DFT results

When lead incorporated on the antimony sublattice (Pb_Sb) in AgCuSb in P4/nmm, no. 129 (1 in 8) is calculated with DFT (r2SCAN), the density of states within about 0.4 eV of the Fermi level is 0.308 states/eV per atom. We ran DFT (LDA) on germanium incorporated on the tellurium sublattice (Ge_Te) in zincblende beryllium telluride (1 in 27) (remark: doubtful: the moment doesn't fit the electron count, so bands are partly filled on this k-mesh) and found that its net spin moment of the cell is 1.261 μB and its largest spin moment on one atom is 0.272 μB. We ran DFT (r2SCAN) on Ru4Al3Ge3 in Cmmm and found that its mean distance from Ge to its 14 nearest neighbours is 2.798 Å. We ran HISS on the (11-20) surface of Co3Ni2Ag in P-6m2 (7.6 Å film) (remark: doubtful: the cells may be in different spin or electronic states, so their differences needn't come from the stated change) and found that its work function is 4.1 eV. We ran hybrid DFT (HSE06) on zirconium incorporated on the titanium sublattice (Zr_Ti) in TiNb₅ in C2/m, no. 12 (1 in 4) and found that its density of states within about 0.4 eV of the Fermi level is 1.131 states/eV per atom. We ran r2SCAN+SOC on the (001) surface of Ti4MoN4 in I4/m (8.4 Å film) (remark: doubtful: it includes the strain energy of another functional's geometry) and found that its surface energy is 1.7 J/m2. We ran PET-OMat-S (machine-learned potential) on Pt3Sn2 in Pnma and found that its volume is 19 Å³/atom. We ran hybrid DFT (HSE06) on the (100) facet of BeZn₄S₅ in I4̄m2, no. 119 (3.7 Å film) and found that its ionization energy is 6.7 eV. When the (100) facet of Cu₃Al₅ in C2/m, no. 12 (9.2 Å film) is calculated with PET-OMat-S (machine-learned potential), the surface energy is 1.0 J/m2. When zinc incorporated on the platinum sublattice (Zn_Pt) (next to 4 Mn and 8 Pt) in YMnPt₆ in P4/mmm, no. 123 (1 in 24) is calculated with hybrid DFT (HSE06), the substitution energy is -0.7 eV. When the (100) facet of Pb₂HgS₃ in C2/m, no. 12 (12.0 Å film) is calculated with r2SCAN+SOC, the calculated smallest direct gap is 1.262 eV. We ran MS2 on the (112̄0) facet of TaNbC in P3m1, no. 156 (7.8 Å film) (remark: doubtful: it includes the strain energy of another functional's geometry) and found that its surface energy is 3.6 J/m2. When a neutral cesium vacancy defect (Vac_Cs) in Cs₂LiCoC₆N₆ in Fm3̄m, no. 225 (32-atom cell) is calculated with TASK, the net spin moment of the cell is 1 μB and the largest spin moment on one atom is 0.457 μB. When Fe substituting for Ir in Nb3Ir in Pm-3n (1 in 8) is calculated with DFT-PBEsol, the substitution energy is 1.5 eV. When a slab cut parallel to the (001) plane of LaCuIn₂ (about 11 Å thick (on the ordered crystal's own axes)) is calculated with v2-sregTM, the density of states within about 0.2 eV of the Fermi level is 0.698 states/eV per atom. We ran rev-vdW-DF2 on Cu2Sb2SeSTe2 in P2/m and found that its energy of mixing from CuSbSeTe and CuSbSTe in the R-3m structure is -0.012 meV/atom. When sodium incorporated on the zirconium sublattice (Na_Zr) in ZrIr₅P in P4/mmm, no. 123 (1 in 4) is calculated with r2SCAN+SOC, the substitution energy is 5.7 eV. We ran HSE03 on Zr2WSi2 in P4/mbm and found that its calculated band gap is 0.0 eV. When a two-dimensional crystal of KOsOBr₄ in C2/m, no. 12 (2 layers) is calculated with HSE06+D3(BJ) (remark: doubtful), the work function is 6.7 eV. We ran DFT (r2SCAN) on the (001) surface of InGa2AlO6 in C2/c (5.2 Å film) and found that its surface energy is 1.3 J/m2. When germanium incorporated on the aluminum sublattice (Ge_Al) (next to 2 As and 2 P) in Al₃PAs₂ in I4̄m2, no. 119 (1 in 15) is calculated with mBEEF, the substitution energy is 2.4 eV. When rhenium incorporated on the molybdenum sublattice (Re_Mo) (site 2 of 4) in a sheet of TiMo₄S₈Se₂ (1 in 8) is calculated with DFT (LDA) (remark: doubtful), the net spin moment of the cell is 0.000 μB and the largest spin moment on one atom is 0.000 μB. When bismuth incorporated on the indium sublattice (Bi_In) in Pd₃In in Pm3̄m, no. 221 (1 in 8) is calculated with mBEEF, the density of states within about 0.4 eV of the Fermi level is 0.682 states/eV per atom. When body-centered cubic elemental silver is calculated with DFT-PBEsol, the density of states within about 0.4 eV of the Fermi level is 0.274 states/eV per atom, the elastic constant C11 is 108.1 GPa, the elastic constant C12 is 118.9 GPa and the elastic constant C44 is 68.19 GPa. When rhodium incorporated on the tin sublattice (Rh_Sn) in La₂Sn₂O₇ (lanthanum stannate) in Fd3̄m, no. 227 (1 in 8) is calculated with MS1, the net spin moment of the cell is 1 μB and the largest spin moment on one atom is 0.714 μB. We ran DFT (r2SCAN) on selenium incorporated on the indium sublattice (Se_In) in CuAu-type copper indium sulfide (1 in 8) and found that its net spin moment of the cell is 1 μB and its largest spin moment on one atom is 0.189 μB. We ran DFT-PBEsol on Pt3Ni2CuAl6 in P2/m and found that its density of states within about 0.4 eV of the Fermi level is 0.347 states/eV per atom. When zinc incorporated on the aluminum sublattice (Zn_Al) in NiCuAl₂ in Fm3̄m, no. 225 (1 in 16) is calculated with WC, the density of states within about 0.4 eV of the Fermi level is 0.252 states/eV per atom. When the (110) facet of RhNi₄ in I4/mmm, no. 139 (5.4 Å film) is calculated with hybrid DFT (HSE06) (remark: doubtful: the run may have ended in a false, metastable or unconverged electronic or spin state), the net magnetic moment is 1.0 μB/atom. When the (110) surface of RuFe2Al3 in P4/mmm (6.2 Å film) is calculated with hybrid DFT (HSE06) (remark: doubtful: it includes the strain energy of another functional's geometry), the surface energy is 1.6 J/m2. When the (11-20) surface of InGa2B2P5 in R3m (7.3 Å film) is calculated with DFT-PBEsol, the ionization energy is 5.1 eV. When sulfur incorporated on the bromine sublattice (S_Br) in Tl₅F₃Br₂ in C2/m, no. 12 (25% S) is calculated with DD-RSH-CAM (remark: doubtful), the net spin moment of the cell is 1 μB and the largest spin moment on one atom is 0.403 μB.